First-principles data

* GaN(10-10), with one OH on each top Ga and one H on each top N, etch step *Ga + *NH2 + HBr(g) → *Ga-Br + NH3(g) (HBr turning NH2 into NH3; once the site has reacted with 1 HBr), 0.99 nm² cell: r²SCAN+rVV10 highest occupied level of the slab (before the step, relative to vacuum) -6.89 eV, lowest unoccupied level of the slab (before the step, relative to vacuum) -4.01 eV
* slab of Si(110) whose top-layer atoms are each capped with one H, etch step (*Si)(*SiH)2Si• + Cl2(g) → (*Si)(*SiH)2SiCl + Cl(g) (the dangling bond taking Cl from Cl2), periodic slab with a lateral area of 1.25 nm²: r²SCAN+rVV10 (remark: its k-points omit Γ, so the gap may be too wide) highest occupied level of the slab (before the step, relative to vacuum) -5.07 eV, lowest unoccupied level of the slab (before the step, relative to vacuum) -3.87 eV
* hydroxylated monoclinic HfO2 (-111) with terminal and bridging OH densities of 2.3 and 2.3 nm⁻² respectively, reaction O-H* + GeI4 → O-GeI3* + HI (first ligand exchange), periodic cell with a 1.31 nm² cross section: r²SCAN+rVV10 highest occupied level of the slab (before the step, relative to vacuum) -7.02 eV, lowest unoccupied level of the slab (before the step, relative to vacuum) -2.18 eV, highest occupied level of the slab (after the step, with any gaseous product gone, relative to vacuum) -6.90 eV, lowest unoccupied level of the slab (after the step, with any gaseous product gone, relative to vacuum) -3.96 eV
* Si3N4 (amorphous, surface NH2: 4.3 nm⁻², surface NH: 4.3 nm⁻²), etch step (*N)2(*NH)Si(OH) + H2O(g) → (*N)(*NH)Si(OH)2 + *NH (H2O breaking the Si-N back bond (to *N), with a neighbouring group of the surface as the proton's relay), fourfold-coordinated Si, initially 1.64 Å from O and 1.71/1.79/1.86 Å from its N neighbors, 1.86 Å bond dissociates, 1.16 nm² simulation cell: r²SCAN+rVV10 (remark: one patch of a glass that a learned potential made; one site of one small amorphous model; the surface is metastable, as it has a lower form) highest occupied level of the slab (before the step, relative to vacuum) -4.70 eV, lowest unoccupied level of the slab (before the step, relative to vacuum) -0.88 eV
* OH-covered a-InGaZnO4 with 6.9 OH sites per nm², reaction O-H* + InMe2(dmp) → O-InMe(dmp)* + CH4 (first ligand exchange; dmp = 3-dimethylaminopropyl), periodic cell with a 1.16 nm² cross section: r²SCAN+rVV10 (remark: one patch of a glass that a learned potential made) highest occupied level of the slab (before the step, relative to vacuum) -5.87 eV, lowest unoccupied level of the slab (before the step, relative to vacuum) -4.00 eV, change in the cell's outward dipole (at the transition state, from the surface before the step) 0.34 e Å
* amorphous SiO2 with 4.1 OH per nm², reaction O-H* + SiH3Cl → O-SiH3* + HCl (first ligand exchange), 1.45 nm² cell: r²SCAN+rVV10 (remark: one patch of a glass that a learned potential made) highest occupied level of the slab (before the step, relative to vacuum) -8.14 eV, lowest unoccupied level of the slab (before the step, relative to vacuum) -1.94 eV, change in the cell's outward dipole (at the transition state, from the surface before the step) -0.30 e Å
* H/Si0.5Ge0.5(100)-(2×1) at a coverage of one H on each dimer atom, etch step (*Ge)2(*SiH)Ge• + SF6(g) → (*Ge)2(*SiH)GeF + SF5(g) (the dangling bond taking F from SF6), periodic slab with a lateral area of 1.22 nm²: r²SCAN+rVV10 (remark: its k-points omit Γ, so the gap may be too wide; one random arrangement of the alloy) highest occupied level of the slab (before the step, relative to vacuum) -4.99 eV, lowest unoccupied level of the slab (before the step, relative to vacuum) -4.10 eV, highest occupied level of the slab (after the step, with any gaseous product gone, relative to vacuum) -5.38 eV
* slab of Ge(111) whose top-layer atoms are each capped with one H, etch step (*Ge)GeF3 + HCl(g) → *GeH + GeClF3(g) (HCl breaking the last Ge-Ge back bond; once the site has reacted with 2 HF), periodic slab with a lateral area of 1.25 nm²: r²SCAN+rVV10 (remark: its k-points omit Γ, so the gap may be too wide) highest occupied level of the slab (before the step, relative to vacuum) -5.44 eV, lowest unoccupied level of the slab (before the step, relative to vacuum) -3.98 eV
* otherwise clean GaP(110), reaction Ga(C2H5)2* → GaC2H5* + H* + C2H4(g) (β-hydride elimination; the group's β H atom goes to a surface Ga atom that is three or more bonds from its site) at two bonded surface atoms (Ga-H and P-Ga(C2H5)2), periodic cell with a 1.25 nm² cross section: r²SCAN+rVV10 (remark: its k-points omit Γ, so the gap may be too wide) highest occupied level of the slab (before the step, relative to vacuum) -5.23 eV, lowest unoccupied level of the slab (before the step, relative to vacuum) -3.31 eV, highest occupied level of the slab (after the step, with any gaseous product gone, relative to vacuum) -5.30 eV
* monolayer MoS2, after replacing 8.6 S per nm² by Cl, 1.40 nm² cell: HSE06//r²SCAN+rVV10 (remark: a rebuilt layer, which a real surface needn't reach) highest occupied level of the slab (relative to vacuum) -5.29 eV, lowest unoccupied level of the slab (relative to vacuum) -4.24 eV
* AlN(10-10) surface with one NH2 bonded to each topmost Al atom and one H to each topmost N atom, reaction N-AlCl2* + NH3 + NH3 → N-AlCl(NH2)* + NH3·HCl (co-reactant's ligand exchange; following N-H* + AlCl3 → N-AlCl2* + HCl; the grafted Al is bonded to one N and two NH2 of the surface), periodic cell with a 0.93 nm² cross section: r²SCAN+rVV10 highest occupied level of the slab (before the step, relative to vacuum) -6.15 eV, lowest unoccupied level of the slab (before the step, relative to vacuum) -2.15 eV
* H-terminated 4H-SiC(11-20), reaction Al(CH3)3(g) + H* → Al(CH3)2* + CH4(g) (exchange with a surface group; the two bonds swap partners) at a surface Si atom, periodic cell with a 1.07 nm² cross section: r²SCAN+rVV10 (remark: its k-points omit Γ, so the gap may be too wide) highest occupied level of the slab (before the step, relative to vacuum) -5.60 eV, lowest unoccupied level of the slab (before the step, relative to vacuum) -1.64 eV, highest occupied level of the slab (after the step, with any gaseous product gone, relative to vacuum) -5.38 eV